Computed values

When FeCl2 (R-3m) is measured, the ordered moment is 4.4 μB (hexagonal, for Fe, neutron diffraction). When rhombohedral FeCl2 (#166) is calculated with LDA (VWN), the density of states within about 0.2 eV of the Fermi level is 0.836 states/eV per atom, the mean Fermi velocity is 1.371 10⁵ m/s, the spin polarisation near the Fermi level is -100 % and the largest spin moment on one atom is 3.502 μB. As measured, Mg2SiO4 (forsterite, Pnma) at ambient pressure has an optical gap of 7.5 eV (single crystal, onset of absorption, possibly excitonic, band gap may be higher, optical transmission). When monoclinic Mg2SiO4 (#12) (under 7.5 GPa pressure) is calculated with r²SCAN, the calculated smallest direct gap is 6.019 eV. When hexagonal W2S3Se (#187) (P-6m2 site ordering, fraction of unlike pairs = 20%) is calculated with PET-OMat-S+D3(BJ) (machine-learned potential), the energy relative to the P3m1 order is 0.264 meV/atom. When an ultrathin sheet of CdSe is calculated with HSE03, the calculated band gap is 1.02 eV. We ran LDA on C15 SrIr2 (-3.6% strain applied along the [111] axis) (remark: doubtful: the average over energy may be far from the value at the Fermi level itself, and can even change the other way) and found that its density of states within about 0.2 eV of the Fermi level is 1.069 states/eV per atom. We ran r²SCAN on orthorhombic Ag2SO4 (Fddd) (-3% biaxial strain in the (100) plane, other dimensions held) and found that its mean distance to the nearest neighbour is 1.705 Å, its shortest distance from S to its first shell of neighbours is 1.477 Å and its longest distance from S to its first shell of neighbours is 1.477 Å. When trigonal CdZnS2 (#156) is calculated with PBEsol, the lattice constant a is 3.932 Å, the lattice constant c is 19.56 Å, the density is 4.602 g/cm³, the mean distance to the nearest neighbour is 2.381 Å, the shortest distance from Zn to its first shell of neighbours is 2.314 Å and the longest distance from Zn to its first shell of neighbours is 2.377 Å. Experiment gives unstrained SiC (α, wurtzite, P63mc) an electron mass of 0.6 m_e. When 8H-SiC (+1.6% strain applied along the [1-100] axis) is calculated with GFN1-xTB (tight binding), the mean electron effective mass is 0.53 electron masses. We ran HSE06@PBE on orthorhombic GeSiO4 (#65) (+2% biaxial (100) strain at constant perpendicular cell length) and found that its calculated smallest direct gap is 4.370 eV. When trigonal HgAs2O6 (#162) (biaxial ε_∥ = +2.25%, (0001) plane) is calculated with r2SCAN+rVV10, the energy relative to the unstrained cell is 13.56 meV/atom and the mean in-plane stress, positive in tension is 8.546 GPa. We ran HSE06 on orthorhombic SnReS4 (#74) and found that its largest spin moment on one atom is 0.681 μB. We ran r²SCAN on hexagonal GaP (#194) (remark: doubtful: it includes the strain energy of another functional's geometry) and found that its energy relative to the zinc blende structure is 507.8 meV/atom.